Calculated properties

InGaZnO4 (amorphous, quench rate = 3 K/ps), O atom (bonded to 2 In, 1 Ga and 1 Zn; 3.03 Å from the defect) at an O vacancy holding two H (charge +2; as one H on metal and a hydroxyl; the missing O was bonded to 2 In and 1 Ga; nearest metals Ga at 1.9 Å, In at 2.0 Å, In at 2.3 Å, Ga at 3.3 Å and Zn at 3.6 Å)
functional: r²SCAN
remark: such values missed their lab check; a learned potential made the glass; the sign means little, as η is near 1
C_Q (e²qQ/h) of ¹⁷O: -2.52 MHz
asymmetry parameter η of the electric field gradient tensor: 0.96